DFT results

Compound	System	Theory	Remark	Areal density of contacts from the film's Zr to the electrode's Pt [per nm²]	Shortest length of contacts from the film's Zr to the electrode's Pt [Å]	Mean length of contacts from the film's Zr to the electrode's Pt [Å]
a shorted capacitor of polar (Pca21) Hf0.5Zr0.5O2 (111) between Pt(111) electrodes	6 cation planes thick, ordered alloy, fcc Pt strained to fit the film, abrupt single-domain model, polarization counted from cubic fluorite, with La in place of all the outermost cations and 1/2 O removed for each outermost cation at its top interface, polarized away from the top interface, at the interface that the polarization points toward	r2SCAN+rVV10	not checked against measurements	15.5	2.90	3.35